DFT results

Compound, Case, Functional, Remark, Result
amorphous SiO2 surface with an OH density of 4.1 nm⁻², "reaction CHO2* + H2 → HCOOH + H* at a full inhibitor layer of HCOOH (bound by HCOOH + OH* → CHO2* + H2O; 4.1 per nm²), 1.45 nm² supercell, gas pressure 10 Pa", transition-state theory on HSE06-D3(BJ)//r2SCAN+rVV10, r2SCAN+rVV10 missed its lab check on layers' densities and losses; one patch of a glass that a learned potential made; the slab has a lower form, "Arrhenius activation energy of the reaction from the adsorbed state at 250 °C 1.19 eV; log k (base 10, k in s⁻¹) for the surface reaction from the adsorbed state at 250 °C -2.0; log10(k_rev/s⁻¹) at 250 °C 4.9; Arrhenius activation energy for desorption of the gaseous product at 250 °C 0.39 eV; log10(k_des/s⁻¹) of the gaseous product at 250 °C 11.9; lg of the reactive collision probability at the surface at 250 °C -14.5"
"hydroxylated α-Al2O3(0001), with 15.3 bridging OH per nm², after adsorbing 4.4 HF per nm²", "removal of one surface atom as H2O(g), 1.37 nm² cell", HSE06//r2SCAN+rVV10, "not checked against measurements; a rebuilt layer, which a real surface needn't reach; an upper bound", "E_rem, lowest value among the sites found, any ligands sourced from the surface 0.53 eV"
elementary step N2* → 2N* on the Rh(111) surface, -, harmonic transition-state theory on r2SCAN+rVV10//rev-vdW-DF2, the same calculation in rev-vdW-DF2 missed its lab check on barriers; the slab's lower magnetic state isn't used, "log10 k_fwd (s⁻¹) at 200 °C -10.7; log10 k_fwd (s⁻¹) at 300 °C -6.7; log10 k_fwd (s⁻¹) at 400 °C -4.0; log10 of the reverse rate coefficient in s⁻¹ per surface site at 300 °C, for unit coverages of the reacting species -10.2; log10 of the fraction of gas-phase collisions with the surface that lead to reaction at 300 °C -15.8"
Ir(111) with 1.0 O/nm² on the terrace, "etch step *IrO + *O → IrO2(g) (the Ir is an adatom, and takes O from the terrace), 1.02 nm² surface cell", RPBE//r2SCAN+rVV10, not checked against measurements; a structure isn't fully relaxed; the open-shell product is less sure, product desorption energy from the most stable adsorption geometry found 2.93 eV